Computed values

DFT-r2SCAN run on LaScS₃ [#62] finished: density = 4.07 g/cm³, energy above competing phases = -25 meV/atom, cohesive energy = 5.76 eV/atom
DFT-HSE06 run on Lu5AgSe8 [P-1] finished: computed band gap = 1.63 eV
DFT-r2SCAN run on Sc2VMoC4 [P-6m2] finished: magnetic moment = 0.01 μB per atom
DFT-HSE06 run on BaLa2S6 [Pmn21] finished: computed least direct gap = 2.10 eV